gaseous Mn(OH)(Me-amd)⁺, quintet, cation of: (N,N'-dimethylacetamidinato)(hydroxo)manganese by PBE0-D3(BJ)//ωB97X-D3(BJ) => Eel(septet) − Eel(quintet) 0.35 eV